r²SCAN on HSE06 geometries gives a palladium-on-silicon substitution (Pd_Si) in 4H-SiC (4H polytype, charge +1, spin 1/2, on the hexagonal site of Si, about C3v symmetry, nucleus: C with 3 Si at 1.86 Å and 1 Pd at 2.09 Å, with the most spin) (remark: in a test radical the isotropic part was over 25% off the all-electron value) a ¹³C Fermi contact term a of 70.9 MHz and an anisotropic ¹³C HFC A_aniso (A∥ = A_iso + 2A_aniso) of 33.1 MHz.
PBEsol on HSE06 geometries gives a substitutional zinc dopant (Zn_C) in diamond (C) (charge 0, spin 1, about C2v symmetry, nucleus: C with 3 C at 1.49 to 1.50 Å and 1 Zn at 1.84 Å, with the most spin, mean of 2 alike) a ¹³C Fermi contact term a of 20.1 MHz, an anisotropic ¹³C HFC A_aniso (A∥ = A_iso + 2A_aniso) of 20.9 MHz and a N↑ − N↓ in the atom's Voronoi cell of 0.344 electrons.